Within PBE, Pb₄TeSe₃ in Pm3̄m, No. 221 is found to have a formation energy referenced to the Fm3̄m phases of PbTe and PbSe of 24.99 meV atom⁻¹.